Computed values

aqueous-phase Si–N bond breaking by H₃PO₄ in silicon nitride modeled by the Si(NH₂)(OH)₂-NHSiH₃ cluster, 3 additional explicit water molecules, 1 M etchant, associative mechanism by ωB97M-V/SMD//B3LYP-D4 (remark: this method missed its lab check) → E_el(reactant complex) − E_el(separated reactants) -87.7 kJ/mol, electronic energy of the Si–O bond-forming first transition state with respect to the separated reactants -78.3 kJ/mol, electronic energy of the first intermediate (adduct) relative to the separated reactants -116.9 kJ/mol, electronic energy of the second saddle point (H transfer) relative to the separated-reactant asymptote -86.3 kJ/mol, E_elec rel. to isolated reactants (2nd intermediate, adduct) -127.7 kJ/mol, electronic energy of TS3 (Si-N bond cleavage) relative to the separated reactants -93.2 kJ/mol
bare InP(110), O atom (in ClMoO2; bonded to Mo, and to In of the surface; one of 2 alike) of the adsorbed product of the step MoO2Cl2 → MoO2Cl* + Cl*, coverage 0.68 per nm² by PBEsol ΔSCF on r²SCAN+rVV10 geometries (remark: its lab check passed, but had no case like this; the product may have lower forms; less sure, as electrons probably drifted into a level that the hole pulls down) → oxygen 1s ionisation energy referred to the adsorbate-free surface's vacuum level after calibration against a single measured line 536.00 eV
monoclinic HfO2 (space group P21/c), Ce on Hf's site by r²SCAN with HSE06 band edges (remark: not checked against measurements) → no-phonon line energy for hole trapping by the defect in charge state -1 3.74 eV, relaxation energy for hole capture in charge state -1 0.92 eV, mean phonon energy ħω for hole capture at q = -1 76 meV, lower bound on the Huang–Rhys factor S for hole capture in charge state -1 12.0, classical hole capture barrier (q = -1) 2.16 eV, emission linewidth at 300 K for hole capture by the -1 charge state 0.66 eV
oxygen vacancy with incorporated sulfur near the interface between amorphous Al₂O₃ and the amorphous InGaZnO₄ beneath it, 5.1 angstroms inside the Al₂O₃ (amorphous) from interface 1 by HSE06 (remark: one site in one model; a metastable level; this method missed its lab check) → +3/+2 trap level above the valence band edge of amorphous InGaZnO₄ 0.40 eV, +2/+1 trap level above the valence band edge of amorphous InGaZnO₄ 2.55 eV, +1/0 trap level above the valence band edge of amorphous InGaZnO₄ 1.28 eV
amorphous Si3N4 with 4.3 NH2 and 4.3 NH per nm², reaction N-H* + HfCp2Me2 → N-Hf(C5H5)2Me* + CH4 (HfCp2Me2 = bis(cyclopentadienyl)dimethylhafnium) at a full inhibitor layer of acetic acid (bound by AcOH + NH2* → C2H3O2* + NH3; 4.3 per nm²), 1.16 nm² cell by ωB97M-V//r²SCAN+rVV10 (remark: not checked against measurements; from a constrained structure, not a true saddle; its edge-sharing tetrahedra may be unusually reactive; one patch of a glass that a learned potential made; the slab has a lower form) → transition-state energy relative to the separated reactants 0.84 eV, transition-state energy relative to the adsorbed state 1.84 eV, change in transition-state energy due to the inhibitor (inhibited − uninhibited, most favorable site on each) 0.70 eV
gas-phase dissociative ionization e⁻ + InMe2Cl → InMe2⁺ + Cl + 2 e⁻ by ωB97M-V//ωB97X-D3(BJ) (remark: not checked against measurements) → thermochemical reaction threshold ΔE(0 K) 10.17 eV
intermetallic Y₅Ir₃ (space group No. 193), at the r2SCAN equilibrium geometry by PBEsol + Boltzmann transport with a constant mean free path (remark: not checked against measurements; the structure isn't fully relaxed) → [ρ(B) − ρ(0)]/ρ(0) (orbital, B ⊥ J, mean of three axes, Bλ = 100 T nm) 3.7 %, [ρ(B) − ρ(0)]/ρ(0) (orbital, B ⊥ J, mean of three axes, Bλ = 1000 T nm) 86 %, orbital magnetoresistance with field parallel to current (average of three axes, B times mean free path = 100 T nm) 1.7 %, orbital magnetoresistance with field parallel to current (average of three axes, B times mean free path = 1000 T nm) 22 %
rhombohedral molybdenum(IV) sulfide, sulfur-site hydrogen, substitutional site 3a, coordination number 3 with Mo ligands, mean bond length at the site 2.40 Å by r²SCAN+rVV10 (remark: the spin is unsure) → number of unpaired spins in charge state +1 0.0, number of unpaired spins in charge state 0 1, number of unpaired spins in charge state -1 2, local magnetic moment on the H atom in charge state 0, within its PAW sphere -0.01 μB, local magnetic moment on the H atom in charge state -1, within its PAW sphere -0.02 μB